{"compound": "Ti3VC2", "space_group": "P63/mmc", "system": "neutral N interstitial, 48-atom cell, from the pure elements", "method": "LDA", "remark": "doubtful: it includes the strain energy of another functional's geometry", "ΔEf [eV]": -5.2}
{"compound": "Cu4Zr3Si4", "space_group": "C2/m", "method": "TASK", "near-Fermi-level density of states (DOS, window half-width ≈ 0.4 eV) [states/eV per atom]": 0.373}
{"compound": "TiSi2-type Al2Ru", "method": "r2SCAN", "formation energy [eV atom⁻¹]": -0.8}
{"compound": "Zn5Co2La", "space_group": "Immm", "method": "PBEsol", "volume per atom [Å^3/atom]": 16}
{"compound": "ScIn7N8", "space_group": "C2/m", "method": "HSE06", "calculated maximum bandgap in the neighbourhood of the Fermi energy [eV]": 1.399, "calculated HOMO-LUMO energy gap ΔEHL [eV]": 1.399}
{"compound": "MoW4", "space_group": "I4/m", "method": "PBEsol+DMFT", "max. long-lived d moment (PM state) [μ_B]": 0.069, "max. instantaneous d moment [μ_B]": 1.714, "quasiparticle mass renormalization": 1.020}
{"compound": "InPd2Sr", "space_group": "R-3m", "method": "SevenNet-0 (machine-learned potential)", "remark": "without LO-TO splitting", "ω_max(Γ) [cm-1]": 157}
{"compound": "(010) Ga5NiSc6 surface", "space_group": "Cmmm", "system": "20.8 Å thick film", "method": "BEEF-vdW", "remark": "doubtful: the result may have an error that comes from the set-up or the analysis", "workfunction [eV]": 4.0}
{"compound": "AlMo2W", "space_group": "Fm-3m", "method": "PBEsol", "near-Fermi-level density of states (DOS, window half-width ≈ 0.4 eV) [states/eV per atom]": 0.838}
{"compound": "Nb5Si3 (pentaniobium trisilicide)", "space_group": "Fmmm", "system": "Ir at the Si position (IrSi) (10-fold site), 1 out of 12", "method": "PBEsol", "remark": "doubtful", "substitution energy E_sub [eV]": 1.3}
{"compound": "(11-20) SnPb2SSe2 surface", "space_group": "P-3m1", "system": "4.2 Å thick film", "method": "r2SCAN", "mean NN distance [angstrom]": 2.725, "separation of the film's two opposite outermost atomic planes [angstrom]": 2.134, "smallest interatomic separation [angstrom]": 2.724}
{"compound": "Zr3SSe5", "space_group": "P3m1", "method": "HSE06+D3(BJ)", "calculated maximum bandgap in the neighbourhood of the Fermi energy [eV]": 1.026, "calculated HOMO-LUMO energy gap ΔEHL [eV]": 1.026}
{"compound": "Cu4ScP2", "space_group": "P4_2/mnm", "system": "neutral vacant P site (VP), 28-atom simulation cell, with respect to the elemental phases", "method": "PBEsol", "ΔEf [eV]": 2.3}
{"compound": "ScRhCuSi2", "space_group": "I-4m2", "system": "neutral Si-on-Cu antisite, 25-atom cell, from the pure elements", "method": "vdW-DF-C09", "remark": "doubtful: it includes the strain energy of another functional's geometry", "ΔEf [eV]": 0.2}
{"compound": "Ga8P7As", "space_group": "Fmm2", "system": "Ge at the P position (GeP) (site 3 of 3), 1 out of 14", "method": "HSE06", "remark": "doubtful: it includes the strain energy of another functional's geometry", "substitution energy E_sub [eV]": 1.9}
{"compound": "Sn2GaCr12", "space_group": "I4/m", "method": "PBEsol", "volume per atom [Å^3/atom]": 12}
{"compound": "CsPbTlBr6", "space_group": "P312", "system": "(11-20) surface, 15.1 Å film", "method": "PBEsol+D3(BJ)", "conduction band minimum below the vacuum level [eV]": 5.1}
{"compound": "CuAg2SbSe4", "space_group": "I-42m", "system": "Mg at the Ag position (MgAg), 1 out of 8", "method": "LDA", "remark": "doubtful: it includes the strain energy of another functional's geometry", "substitution energy E_sub [eV]": -2.5}
{"compound": "(100) Ba5SSe4 surface", "space_group": "Immm", "system": "6.9 Å thick film", "method": "r2SCAN", "calculated direct band gap [eV]": 1.467}
{"compound": "Ga2In2P3As", "space_group": "Amm2", "system": "Ti at the In position (TiIn), 1 out of 8", "method": "r2SCAN", "substitution energy E_sub [eV]": -0.2}
{"compound": "Sc2AgAl2", "space_group": "P4/mbm", "system": "Au substituting for Ag, 1 in 6", "method": "PBEsol", "near-Fermi-level density of states (DOS, window half-width ≈ 0.4 eV) [states/eV per atom]": 0.711}
{"compound": "(100) SnAg3La4 surface", "space_group": "I4/mmm", "system": "13.5 Å thick film", "method": "LDA", "near-Fermi-level density of states (DOS, window half-width ≈ 0.2 eV) [states/eV per atom]": 1.141}
{"compound": "Mg5S4Se", "space_group": "I4/mmm", "system": "(100) surface, 7.4 Å film", "method": "rSCAN", "remark": "doubtful: it includes the strain energy of another functional's geometry", "specific surface energy [J/m^2]": 0.9}
{"compound": "(100) CsCNSe surface", "space_group": "Pnma", "system": "8.1 Å thick film", "method": "HSE06", "conduction band minimum below the vacuum level [eV]": 1.3}